{"compound": "MgAlPS", "space_group": "Pca2_1", "method": "DFT-r2SCAN", "enthalpy of formation [eV per atom]": -1.15}